Computed values

second transition state in the aqueous cleavage of the Zn-O bond of Zn(OH)(H2O)2-OZn(OH)(H2O)2 (a cluster model of an oxide of In, Ga, Zn or Sn, such as IGZO or ITO) by H2PO4⁻, 3 further explicit waters, etchant at 1 mol/L, a path on which the metal first binds the new group; at this point: H transfer
functional: ωB97M-V/SMD//B3LYP-D4
WBI of the Zn–O bond to the leaving group: 0.09
partial charge on the central Zn from IAO population analysis: 1.55 e
intrinsic atomic orbital (IAO) charge of the departing oxygen: -0.92 e

the second transition state in the aqueous cleavage of the Zn-O bond of Zn(OH)(H2O)2-OZn(OH)(H2O)2 (a cluster model of an oxide of In, Ga, Zn or Sn, such as IGZO or ITO) by H2SO4, 3 further explicit waters, etchant at 1 mol/L, its parts already together, a path on which the metal first binds the new group; at this point: Zn-O breaks
functional: ωB97M-V/SMD//B3LYP-D4
WBI of the Zn–O bond to the leaving group: 0.04
partial charge on the central Zn from IAO population analysis: 1.56 e
intrinsic atomic orbital (IAO) charge of the departing oxygen: -1.04 e

first transition state in the aqueous cleavage of the Zn-O bond of Zn(OH)(H2O)2-OZn(OH)(H2O)2 (a cluster model of an oxide of In, Ga, Zn or Sn, such as IGZO or ITO) by HF, 3 further explicit waters, etchant at 1 mol/L, a path on which the metal first binds the new group; at this point: Zn-F forms
functional: ωB97M-V/SMD//B3LYP-D4
WBI of the Zn–O bond to the leaving group: 0.19